PBEsol run on orthorhombic PbSnLa₆O₄ (#65) (remark: doubtful: the cell and its end members may not have kept one structure) finished: energy of mixing from La3SnO2 and La3PbO2 in the I4/mmm structure = 0.027 meV/atom
r²SCAN+D3(BJ) run on trigonal Hf₄Se₄TeS₃ (#156) finished: density = 6.862 g/cm³, mean distance to the nearest neighbour = 2.608 Å, lattice constant a = 7.458 Å, lattice constant c = 6.298 Å, mean distance from Te to its 3 nearest neighbours = 2.864 Å, mean distance from S to its 3 nearest neighbours = 2.545 Å
HSE06 run on SrSnSO6 (P312) finished: theoretical smallest direct gap = 4.834 eV
SevenNet-l3i5 (machine-learned potential) run on trigonal SnTlScBr₆ (#149), +0.75% uniaxial strain along [1-100] finished: volume = 39 Å³ per atom
PBEsol run on tetragonal ZrHfGe₂O₈ (#82) finished: formation energy = -2.7 eV per atom
HSE06 run on Ru4As6BiP (Cm) finished: volume = 17 Å³ per atom
r²SCAN run on rhombohedral ZnCuSr₂ (#160), +3.6% uniaxial strain along [11-20] finished: volume = 33 Å³ per atom
r²SCAN+D3(BJ)-ATM run on tetragonal KF₂ (#139) (remark: doubtful: the average over energy may be far from the value at the Fermi level itself, and can even change the other way) finished: density of states within about 0.4 eV of the Fermi level = 0.887 states/eV per atom
SevenNet-0 (machine-learned potential) run on cubic Sc₄NO₃ (#221) finished: lowest optical phonon at the zone centre (negative if imaginary) = 152.0 cm⁻¹
PET-MAD-S 1.6 (machine-learned potential) run on orthorhombic SnTiSe₄ (#17) finished: formation energy = -0.7 eV per atom
SevenNet-l3i5 (machine-learned potential) run on rhombohedral In₂LaRbCl₆ (#146) finished: formation energy = -1.7 eV per atom
r²SCAN run on CuInSe2 (I-42m) finished: static dielectric constant = 10; vs measured: CuInSe2 (I-42d): static permittivity 13.6
PBEsol run on trigonal BiCdRbF₆ (#149) (remark: doubtful) finished: hole mass (harmonic mean over directions) = 6.832 m_e
LDA run on B2 PdSc finished: density of states within about 0.4 eV of the Fermi level = 0.714 states/eV per atom
r²SCAN run on tetragonal Ga₃AuSr (#107), on the lattice of SrNiGa3 finished: resistivity from phonons at 300 K (in the basal plane) = 13.05 μΩ cm, resistivity from phonons at 300 K (along c) = 17.11 μΩ cm, electron-phonon coupling constant λ = 0.450, electrons' mean free path at 300 K = 9.708 nm
PBEsol run on Ti2PdN (P63/mmc) finished: phonon-limited resistivity at 300 K = 31 μΩ cm
PBEsol run on hexagonal PbNb₂C (#194), on the lattice of Nb2GaC finished: density of states within about 0.2 eV of the Fermi level = 0.401 states/eV per atom
r²SCAN run on monoclinic Au₂BaSiTe₃Se (#8), on the lattice of BaAg2SiTe3Se (remark: without LO-TO splitting) finished: highest zone-center phonon = 417 cm⁻¹
SOGGA run on scheelite calcium tungstate finished: theoretical band gap = 4.0 eV
PBEsol+SOC run on hexagonal Mo₂YB₆ (#191) finished: density of states within about 0.2 eV of the Fermi level = 0.470 states/eV per atom
MS1 run on monoclinic ZrHfY₂N₂O₄ (#5), on the lattice of La2HfZrN2O4 finished: theoretical smallest direct gap = 3.044 eV
rMS-RPBEl run on Ni2AlSi2 (P-3m1) finished: density of states within about 0.2 eV of the Fermi level = 0.261 states/eV per atom
mBJ run on cubic Zn₃BeTe₄ (#215), -0.75% biaxial strain in the (111) plane finished: theoretical band gap = 2.7 eV
LDA run on beta-nickel monoaluminide (remark: without LO-TO splitting) finished: highest zone-center phonon = 309 cm⁻¹